| compound | symmetry | case | theory | remark | result |
|---|---|---|---|---|---|
| 4H-SiC (P63mc) at a substitutional Ge doping level of 7.6×10²⁰/cm³ (1.56% of C lattice sites) | - | ordered array of neutral impurities on quasi-cubic (k) sites, 4 nearest-neighbor Si, pure host's r2SCAN lattice, local symmetry 3m, spin-orbit coupling neglected | LAK on r2SCAN geometries | not checked against measurements; another form is close in energy, and other methods may prefer it | shift on doping of the fourth-lowest level into which the conduction band edge splits 0.199 eV; spectral weight of the fourth-lowest level into which the conduction band edge splits 8 % |
| TiAl$_3$ (titanium trialuminide) | I4/mmm | vacancy-mediated migration of Au, Al-substitutional, in a pair with V_Al, rich limits at Δμ$_i$ = 0 or zero vacancy formation energy, whichever is reached first, without other compounds | RPBE on r2SCAN geometries | the same calculation in r2SCAN missed its lab check; diffusion in real samples may be far faster | Q with thermal equilibrium vacancies (Ti-rich limit) 2.68 eV; Q with thermal equilibrium vacancies (Al-rich limit) 3.20 eV |
| alpha-quartz silica | P3$_2$21 | N–As defect pair (N$_{O}$–As$_{Si}$), most stable geometry for each charge state | HSE06 | not checked against measurements | change in defect formation energy at -1.5% volumetric strain under hydrostatic deformation, charge state 0 -5 meV; change in defect formation energy at +1.5% volumetric strain under hydrostatic deformation, charge state 0 8 meV; change in defect formation energy at -2% biaxial strain in the (001) plane for charge state 0 -13 meV; change in defect formation energy at +2% biaxial strain in the (001) plane for charge state 0 29 meV; strain-induced shift in formation energy for the lowest-energy defect orientation, uniaxial stress along [100], -1% strain, q = 0 -13 meV; strain-induced shift in formation energy for the lowest-energy defect orientation, uniaxial stress along [100], +1% strain, q = 0 2 meV |
| decomposition of chemisorbed or physisorbed SiCl$_2$F to surface-bound SiCl$_2$ and F on Ni/Si-terminated NiSi(111) | - | - | optB88-vdW//rev-vdW-DF2 | not checked against measurements | ΔE$_r$ (each adsorbed species calculated separately) -0.42 eV |